{"formula": "bare Ge(100), with buckled dimers (p(2×2))", "case": "reaction WF5* → WF4* + F* (further dissociation; following WF6 → WF5* + F*; the grafted W is bonded to one Ge of the surface), in-plane supercell area 1.28 nm²", "xc": "r2SCAN+rVV10", "E_ZPE(TS) − E_ZPE(initial state) [eV]": -0.02, "ΔE_ZPE of the reaction [eV]": -0.02}
{"formula": "β-Ga2O3", "sg": "C2/m", "case": "Ca on Ga's site next to In on Ga's site, charge +1, spin 1, on the Ga site with 6 O at a mean 2.00 Å and the Ga site with 6 O at a mean 2.00 Å, about C1 symmetry, nucleus: In with 6 O at 2.07 to 2.22 Å, part of the defect, 3.76 Å from the atom with the most spin", "xc": "PBEsol on HSE06 geometries", "e²Qq/h of ¹¹⁵In [MHz]": 123, "atomic spin population (Voronoi partitioning) [electrons]": 0.000}
{"formula": "amorphous In-Ga-Zn-O (In:Ga:Zn = 2:3:1)", "case": "In atom (with a share of the trapped electrons; neighbours O at 2.12, 2.13, 2.15 and 2.16 Å; nearest metal In at 2.84 Å; 2.08 Å from the defect) at an O vacancy (charge 0; the missing O was bonded to 3 In; nearest metals In at 1.4 Å, In at 2.1 Å, In at 2.2 Å, Ga at 3.1 Å and Zn at 3.3 Å)", "xc": "HSE06 on r2SCAN geometries", "remark": "such values missed their lab check, which had only other elements; a learned potential made the glass", "nuclear quadrupole interaction constant C_Q(¹¹⁵In) [MHz]": -173, "quadrupolar asymmetry": 0.75}
{"formula": "gas-phase abstraction Sc(Me-amd)3 + CH3 → Sc(CH3NC(CH3)NCH2)(Me-amd)2 + CH4", "case": "Me-amd: N,N'-dimethylacetamidinate", "xc": "transition-state theory with Eckart tunneling on PW6B95-D3(BJ)//ωB97X-D3(BJ)", "remark": "not checked against measurements", "log₁₀ of the rate coefficient in cm³ molecule⁻¹ s⁻¹ at 100 °C in the high-pressure limit": -15.0, "log₁₀ of the rate coefficient in cm³ molecule⁻¹ s⁻¹ at 200 °C in the high-pressure limit": -14.6, "log₁₀ of the rate coefficient in cm³ molecule⁻¹ s⁻¹ at 300 °C in the high-pressure limit": -14.3, "log₁₀ of the rate coefficient in cm³ molecule⁻¹ s⁻¹ at 400 °C in the high-pressure limit": -14.1}
{"formula": "*N2H4 + *F → *NH2NH + *HF on Ir(100)", "xc": "rev-vdW-DF2", "remark": "this method missed its lab check; a lower minimum lies just before the saddle", "energy barrier measured from the isolated adsorbed reactants [eV]": 0.24}
{"formula": "SiH2Cl2 + CH3C(O)OH → SiHCl2OC(CH3)(O) + H2 (gas-phase protonolysis)", "xc": "transition-state theory with Eckart tunneling on ωB97M-V//ωB97X-D3(BJ)", "remark": "this method missed its lab check on rates", "log₁₀ of the rate coefficient in cm³ molecule⁻¹ s⁻¹ at 100 °C in the high-pressure limit": -25.7, "log₁₀ of the rate coefficient in cm³ molecule⁻¹ s⁻¹ at 200 °C in the high-pressure limit": -23.6, "log₁₀ of the rate coefficient in cm³ molecule⁻¹ s⁻¹ at 300 °C in the high-pressure limit": -22.1, "log₁₀ of the rate coefficient in cm³ molecule⁻¹ s⁻¹ at 400 °C in the high-pressure limit": -21.1}
{"formula": "Zn2SnO4 (P4122):In_Zn 12.5%, 3.1×10²¹ cm⁻³", "case": "uncharged dopants in a regular array, each next to 4 oxygen atoms, r2SCAN lattice as before doping, point symmetry 2 at the dopant, SOC ignored", "xc": "LAK on r2SCAN geometries", "remark": "not checked against measurements; another form is close in energy, and other methods may prefer it", "dopant-induced VB edge shift (host-core reference) [eV]": -0.098, "Bloch character retained by the valence band edge [%]": 98, "fraction of the valence band edge state on indium [%]": 0.4, "EC(doped) − EC(undoped) with the host cores aligned [eV]": -0.369, "CBM spectral weight [%]": 97, "atom-projected weight of In at the conduction band edge EC [%]": 14}
{"formula": "bond-breaking step MoF5* → MoF4* + fluorine adatom on molybdenum (110) with a preadsorbed NH density of 10.7 nm⁻²", "case": "slab cell with a surface area of 1.12 nm²", "xc": "harmonic transition-state theory on RPBE//rev-vdW-DF2", "remark": "the barrier may be too high, as the path starts above the reactants' lowest state; the saddle has no imaginary mode on a rigid slab; the layer rearranges into a higher form than its reference, and a lower one may exist; may be too fast, as any rise to the separated fragments isn't counted", "log10 of the probability of reaction per impinging gas molecule at 300 °C, provided the layer does not block it": -4.2}
{"formula": "pseudomorphic Si0.5Ge0.5 on Si(001)", "case": "Ge atom (bonded to 2 Si at 2.38 to 2.39 Å and 2 Ge at 2.42 to 2.44 Å; 3.8 Å from the defect's centre; 2.1 Å into the Si0.5Ge0.5 from the interface) at a Ge vacancy (charge 0; 4.9 Å into the Si0.5Ge0.5 from the interface) in a stack", "xc": "HSE06", "remark": "one small model of the interface", "net charge on Ge from ground-state IAO population analysis [e]": -0.04}
{"formula": "amorphous HfO2 surface model (OH coverage = 6.7 nm⁻²)", "case": "band of the bend of OH bonded to two Hf (the highest in wavenumber of 5 such; one mode per cell) at the reacting site before the step O-H* + MoO2Cl2 → O-MoO2Cl* + HCl, 1.2 nm² per periodic cell", "xc": "PBEsol", "remark": "such values missed their lab check in r2SCAN+rVV10; one small patch, and a learned potential made the glass", "harmonic frequency ω [cm-1]": 941}
{"formula": "periclase (MgO)", "case": "Li–Na defect pair (Li_Mg–Na_Mg), charge -1, spin 1/2, about Cs symmetry, nucleus: Mg with 6 O at 2.03 to 2.12 Å, 2.11 Å from the atom with the most spin", "xc": "HSE06", "remark": "HSE06, which gave the structure, may spread the hole too far; the isotropic part lacks core polarization", "A_iso(²⁵Mg) [MHz]": 4.91, "anisotropic ²⁵Mg hyperfine coupling constant b (A∥ = a + 2b) [MHz]": -0.64}
{"formula": "a shorted capacitor of polar (Pca21) ZrO2 (001) between Ti-ended TiN(111) electrodes", "case": "8 cation planes thick, rock-salt TiN strained to fit the film, abrupt single-domain model, polarization counted from cubic fluorite, with 1/2 O removed for each outermost cation at its top interface, polarized away from the top interface", "xc": "RPBE on r2SCAN+rVV10 geometries", "remark": "not checked against measurements; includes any change in the interface's reconstruction", "uncorrected oxygen removal energy at the stoichiometric interface with respect to O2 at 0 K [eV per O removed]": 4.40}
{"formula": "zinc-blende ZnS", "sg": "F-43m", "case": "Cl on S's site next to Na on Zn's site, charge 0, atom: Cl with 3 Zn at 2.50 Å and 1 Na at 2.55 Å, part of the defect", "xc": "r2SCAN", "net Bader charge on Cl in the ground state [e]": -0.69}
{"formula": "amorphous SiO2 surface model (OH coverage = 4.1 nm⁻²)", "case": "band of the O-H stretch of hydrogen-bonded OH bonded to Si (the lower in wavenumber of 2 such; one mode per cell) at the reacting site before the step O-H* + SiMe3(NC4H8) → O-SiMe2(NC4H8)* + CH4, 1.5 nm² per periodic cell", "xc": "PBEsol", "remark": "such values missed their lab check in r2SCAN+rVV10; one small patch, and a learned potential made the glass", "harmonic frequency ω [cm-1]": 3269}
{"formula": "(0001) face of wurtzite-structure ZnO after hydroxylation, carrying 5.6 OH bridges per nm²", "case": "O atom (in HOZn; bonded to H and Zn, and to Zn of the surface) of the adsorbed product of the step O-ZnMe* + H2O → O-Zn(OH)* + CH4 (earlier: ZnMe2 binds at O-H and loses Me as CH4), areal coverage of 0.92 per square nanometer", "xc": "HSE06 ΔSCF on r2SCAN+rVV10 geometries", "remark": "not checked against measurements; the slab has an unscreened polarization field; the product may have lower forms", "O 1s XPS peak shift in binding energy, referenced to O with 2 bonded H neighbours in H2O vapour [eV]": -5.21}
{"formula": "GaP", "sg": "F-43m, #216", "case": "arsenic on the gallium sublattice at the Ga-core 90° Shockley partial dislocation, Burgers vector 1/6⟨112⟩, line along ⟨110⟩, glide plane (111), core structure: glide set, with the double-period reconstruction, one defect per 15.4 Å of line", "xc": "HSE06 on r2SCAN geometries", "remark": "the same calculation in r2SCAN missed its lab check in Si; includes the potential of a charged line, which depends on the cell", "dislocation binding energy for a Fermi level 0.75 eV above the valence band maximum, positive if attractive [eV]": 2.23, "dislocation binding energy for a Fermi level 1.72 eV above the valence band maximum, positive if attractive [eV]": 1.55}
{"formula": "Al2O3 on the As-terminated (001) face of GaAs", "case": "As atom (bonded to 2 Ga at 2.40 to 2.42 Å and 1 Al at 2.68 Å; 0.0 Å from the defect's centre; 0.7 Å into the GaAs from the interface) at an As dangling bond (backed by two Ga and one Al) (charge -1; 0.7 Å into the GaAs from the interface) in a stack", "xc": "r2SCAN ΔSCF on HSE06 geometries", "remark": "atoms' shifts narrowly missed their lab check; one small model of the interface", "As 3d core-level shift relative to the same atom in the defect-free structure [eV]": -1.08}
{"formula": "near-interfacial oxygen vacancy in the GeO2/Ge(001) system", "case": "a-GeO2 side of interface 1, d = 0.4 Å", "xc": "HISS", "remark": "one site in one model; one charge is only metastable; the same calculation in HSE06 missed its lab check", "Fermi energy relative to the Ge VBM at which charge states +2 and +1 are equally stable [eV]": -0.08, "Fermi energy relative to the Ge VBM at which charge states +2 and 0 are equally stable [eV]": -0.14, "Fermi energy relative to the Ge VBM at which charge states +1 and 0 are equally stable [eV]": -0.21, "Fermi energy relative to the Ge VBM at which charge states 0 and -1 are equally stable [eV]": 1.40, "Fermi energy relative to the Ge VBM at which charge states 0 and -2 are equally stable [eV]": 1.05}
{"formula": "zinc blende CdTe", "sg": "F-43m, #216", "case": "vacancy–H defect pair (V_Cd–H_i), charge +1, atom: Te with 1 H at 1.67 Å and 3 Cd at 2.90 to 2.92 Å, 1.7 Å from the defect", "xc": "r2SCAN", "net Bader charge on Te in the ground state [e]": -0.12, "shift in the QTAIM atomic charge of Te from its value in the defect-free crystal [e]": 0.48}
{"formula": "Co(0001) (clean surface)", "case": "ordered monolayer of the alcohol C18H38O (R-OH → RO* + ½ H2, R = octadecyl), areal density 4.76 nm⁻², 1-molecule supercell", "xc": "optB88-vdW on rev-vdW-DF2 geometries", "remark": "not checked against measurements", "average reaction energy per adsorbate (uncoated surface and gas as reference, negative = favourable) [eV]": -2.91}
{"formula": "monoclinic HfO2(001) on amorphous SiO2", "case": "O atom (bonded to 2 Si at 1.58 to 1.69 Å with an angle of 123°; 2.4 Å from the defect's centre; 6.1 Å into the amorphous SiO2 from the interface) at an O vacancy (charge +2; 4.9 Å into the amorphous SiO2 from the interface) in a stack", "xc": "r2SCAN ΔSCF on HSE06 geometries", "remark": "atoms' shifts narrowly missed their lab check; one small model of the interface; a final state kept from drawing electrons into an empty level", "O 1s core-level shift relative to the same atom in the defect-free structure [eV]": 2.87}
{"formula": "amorphous In-Zn oxide (In:Zn = 1:1)", "case": "In atom (bonded to 5 O; 3.79 Å from the defect) at interstitial H (charge -1; as H on metal; nearest metals Zn at 1.6 Å, In at 2.0 Å, Zn at 2.4 Å, Zn at 2.7 Å and Zn at 3.1 Å)", "xc": "r2SCAN", "remark": "such values missed their lab check, which had only other elements; a learned potential made the glass; usually not the lowest form at this charge; includes a lasting rearrangement of the glass", "nuclear quadrupole interaction constant C_Q(¹¹⁵In) [MHz]": 177, "quadrupolar asymmetry": 0.43}
{"formula": "bare NiSi(010), in the setting Pnma, whose b is the shortest axis", "case": "surface Ni atom (bonded to 5 Si, and to I and Ti of the adsorbate; level with the adsorbate-free surface's top heavy atom) beside intact adsorbed TiI4, coverage 0.89 per nm²", "xc": "r2SCAN on r2SCAN+rVV10 geometries", "remark": "the thin slab distorts; the surface is metastable, as it has a lower form; partly dissociated, with a bond stretched by over 18%; at best metastable, as a reacted form is lower", "net Bader charge of the nickel atom in the ground state [e]": -0.19, "Bader atomic charge q(Ni) in the core-hole final state, hole charge counted [e]": 0.14}
{"formula": "bare monoclinic ZrO2(001) substrate", "case": "ordered monolayer of the phosphonic acid C12H27O3P (R-PO(OH)2 → RPO3H* + H*, R = dodecyl, H* on a surface anion), areal density 2.48 nm⁻², 2-molecule supercell", "xc": "rev-vdW-DF2", "remark": "this kind of calculation missed its lab check; such changes were mostly too negative; the surface may rebuild to a lower form; protons moved, so the layer isn't quite the equation's product; includes a rearrangement of the surface", "ΔWF upon coating (vacuum-level offset, band bending not included) [eV]": -1.73}